Formula	System	Method	Remark	Result
the 180° domain wall on (010) in polar orthorhombic (Pca21) HfO2	with the tetragonal pattern reversed and the polar layers in register, which is locally Pbca, at +1% biaxial strain across the polar axis	HSE06 on r²SCAN+rVV10 geometries	not checked against measurements	domain wall formation energy per unit area 3.2 mJ/m²
(101) face of α-cristobalite (SiO2) bearing 4.9 single silanols (≡Si–OH) per square nanometre	reaction O-InMe2* + tBuOH → O-InMe(OtBu)* + CH4 (co-reactant's ligand exchange; following O-H* + InMe3 → O-InMe2* + CH4; the grafted In is bonded to one O and one OH of the surface), computational cell spanning 1.63 nm^2	transition-state theory on HSE06-D3(BJ)//r²SCAN+rVV10	r2SCAN+rVV10 missed its lab check on barriers	lg(k/s⁻¹) for passage over the barrier from the adsorbed state at 100 °C -3.8; lg(k/s⁻¹) for passage over the barrier from the adsorbed state at 200 °C -0.2; lg(k/s⁻¹) for passage over the barrier from the adsorbed state at 300 °C 2.2; lg(k/s⁻¹) for passage over the barrier from the adsorbed state at 400 °C 3.9
Si(111) with a single hydrogen atom chemisorbed on each first-layer silicon atom	etch step (*Si)3Si(CH3) + HCl(g) → (*Si)2SiCl(CH3) + *SiH (HCl breaking the Si-Si back bond), lateral cell size: 1.15 nm²	RPBE//r²SCAN+rVV10	r2SCAN+rVV10 missed its lab check on barriers; a lower path may exist	energy barrier from the adsorbed reactants to the transition state 2.14 eV; transition-state energy minus the sum of the isolated reactant energies 2.17 eV; ΔE‡_rev 1.30 eV; effective barrier (largest energy rise from an earlier to a later state along the pathway) 2.17 eV